DFT results

monoclinic HfO2 in P21/c, F on O's site next to In on Hf's site, in its lowest form at each charge by DD-r²SCAN (remark: the supercell may bias an open shell's anisotropy; not checked against measurements) => lowest principal value of the elastic dipole (positive if it expands the crystal) (charge +1, Fermi level at the valence band top) 2.0 eV, middle principal value of the elastic dipole (positive if it expands the crystal) (charge +1, Fermi level at the valence band top) 5.5 eV, highest principal value of the elastic dipole (positive if it expands the crystal) (charge +1, Fermi level at the valence band top) 6.0 eV
rutile SnO2 in P42/mnm, In on Sn's site next to Sb on Sn's site, in its lowest form at each charge by HSE06 (remark: not checked against measurements) => lowest principal value of the elastic dipole (positive if it expands the crystal) (charge 0) 1.4 eV, middle principal value of the elastic dipole (positive if it expands the crystal) (charge 0) 1.6 eV, highest principal value of the elastic dipole (positive if it expands the crystal) (charge 0) 2.3 eV
diamond cubic Si, (Ga_Si–Sn_Si) defect complex, in its lowest form at each charge by DD-r²SCAN => lowest principal value of the elastic dipole (positive if it expands the crystal) (charge +1, Fermi level at the valence band top) -1.2 eV, middle principal value of the elastic dipole (positive if it expands the crystal) (charge +1, Fermi level at the valence band top) 14.1 eV, highest principal value of the elastic dipole (positive if it expands the crystal) (charge +1, Fermi level at the valence band top) 14.1 eV
w-AlN, (Zn_Al–Zn_Al) defect complex, in its lowest form at each charge by DD-r²SCAN (remark: the spin is unsure; not checked against measurements) => lowest principal value of the elastic dipole (positive if it expands the crystal) (charge +1, Fermi level at the valence band top) 6.0 eV, middle principal value of the elastic dipole (positive if it expands the crystal) (charge +1, Fermi level at the valence band top) 12.7 eV, highest principal value of the elastic dipole (positive if it expands the crystal) (charge +1, Fermi level at the valence band top) 15.0 eV
cubic diamond (C), (B_C–C_i) defect complex, in its lowest form at each charge by HSE06 => lowest principal value of the elastic dipole (positive if it expands the crystal) (charge +1, Fermi level at the valence band top) 17.2 eV, middle principal value of the elastic dipole (positive if it expands the crystal) (charge +1, Fermi level at the valence band top) 27.6 eV, highest principal value of the elastic dipole (positive if it expands the crystal) (charge +1, Fermi level at the valence band top) 50.6 eV
alpha-Al2O3, (Zn_Al–Zn_Al) defect complex, in its lowest form at each charge by HSE06 (remark: the spin is unsure; the supercell may bias an open shell's anisotropy; not checked against measurements) => lowest principal value of the elastic dipole (positive if it expands the crystal) (charge +1, Fermi level at the valence band top) 10.9 eV, middle principal value of the elastic dipole (positive if it expands the crystal) (charge +1, Fermi level at the valence band top) 13.2 eV, highest principal value of the elastic dipole (positive if it expands the crystal) (charge +1, Fermi level at the valence band top) 18.8 eV
baddeleyite (ZrO2), (La_Zr–Va_O) defect complex, in its lowest form at each charge by DD-r²SCAN (remark: not checked against measurements) => lowest principal value of the elastic dipole (positive if it expands the crystal) (charge +1, Fermi level at the valence band top) 4.7 eV, middle principal value of the elastic dipole (positive if it expands the crystal) (charge +1, Fermi level at the valence band top) 12.2 eV, highest principal value of the elastic dipole (positive if it expands the crystal) (charge +1, Fermi level at the valence band top) 15.8 eV
rhombohedral LaAlO3 in R-3c, No. 167, As_i defect, in the lowest form on its migration path by HSE06 (remark: rough, as the host's stress is far from linear; depends on the cell's size; a rival form or path lies close; not checked against measurements) => lowest principal value of the elastic dipole (positive if it expands the crystal) (charge -1, Fermi level at the valence band top) 34.4 eV, middle principal value of the elastic dipole (positive if it expands the crystal) (charge -1, Fermi level at the valence band top) 39.4 eV, highest principal value of the elastic dipole (positive if it expands the crystal) (charge -1, Fermi level at the valence band top) 54.4 eV
Si2N2O in Cmc21, vacancy of O next to a vacancy of Si, in its lowest form at each charge by HSE06 (remark: the supercell may bias an open shell's anisotropy; not checked against measurements) => lowest principal value of the elastic dipole (positive if it expands the crystal) (charge -1, Fermi level at the valence band top) 3.1 eV, middle principal value of the elastic dipole (positive if it expands the crystal) (charge -1, Fermi level at the valence band top) 3.3 eV, highest principal value of the elastic dipole (positive if it expands the crystal) (charge -1, Fermi level at the valence band top) 9.9 eV
HfZrO4 in Pc, Sr on Hf's site next to W on Hf's site, an ordered alloy, in its lowest form at each charge by HSE06 (remark: not checked against measurements) => lowest principal value of the elastic dipole (positive if it expands the crystal) (charge 0) 8.8 eV, middle principal value of the elastic dipole (positive if it expands the crystal) (charge 0) 13.3 eV, highest principal value of the elastic dipole (positive if it expands the crystal) (charge 0) 16.1 eV
zircon (ZrSiO4), (P_Si–Y_Zr) defect complex, in its lowest form at each charge by r2SCAN (remark: not checked against measurements) => lowest principal value of the elastic dipole (positive if it expands the crystal) (charge 0) 4.9 eV, middle principal value of the elastic dipole (positive if it expands the crystal) (charge 0) 9.6 eV, highest principal value of the elastic dipole (positive if it expands the crystal) (charge 0) 9.6 eV
wurtzite GaN, (Mn_Ga–Si_Ga) defect complex, in its lowest form at each charge by r2SCAN (remark: not checked against measurements) => lowest principal value of the elastic dipole (positive if it expands the crystal) (charge 0) -2.8 eV, middle principal value of the elastic dipole (positive if it expands the crystal) (charge 0) -2.4 eV, highest principal value of the elastic dipole (positive if it expands the crystal) (charge 0) -0.9 eV
cubic Sc2O3, (N_O–N_O) defect complex, in its lowest form at each charge by DD-r²SCAN (remark: the supercell may bias an open shell's anisotropy; not checked against measurements) => lowest principal value of the elastic dipole (positive if it expands the crystal) (charge +2, Fermi level at the valence band top) 1.1 eV, middle principal value of the elastic dipole (positive if it expands the crystal) (charge +2, Fermi level at the valence band top) 8.4 eV, highest principal value of the elastic dipole (positive if it expands the crystal) (charge +2, Fermi level at the valence band top) 13.5 eV
4H-SiC, (Ga_Si–O_i) defect complex, in its lowest form at each charge by DD-r²SCAN (remark: not checked against measurements) => lowest principal value of the elastic dipole (positive if it expands the crystal) (charge 0) 14.0 eV, middle principal value of the elastic dipole (positive if it expands the crystal) (charge 0) 15.6 eV, highest principal value of the elastic dipole (positive if it expands the crystal) (charge 0) 33.4 eV
zinc blende ZnS, Co_Zn defect, in its lowest form at each charge by r2SCAN (remark: not checked against measurements) => lowest principal value of the elastic dipole (positive if it expands the crystal) (charge -1, Fermi level at the valence band top) -2.9 eV, middle principal value of the elastic dipole (positive if it expands the crystal) (charge -1, Fermi level at the valence band top) -2.9 eV, highest principal value of the elastic dipole (positive if it expands the crystal) (charge -1, Fermi level at the valence band top) -1.1 eV
C-type Y2O3, Fe_Y defect, in its lowest form at each charge by DD-r²SCAN (remark: the supercell may bias an open shell's anisotropy; not checked against measurements) => lowest principal value of the elastic dipole (positive if it expands the crystal) (charge +1, Fermi level at the valence band top) -19.0 eV, middle principal value of the elastic dipole (positive if it expands the crystal) (charge +1, Fermi level at the valence band top) -13.3 eV, highest principal value of the elastic dipole (positive if it expands the crystal) (charge +1, Fermi level at the valence band top) -11.1 eV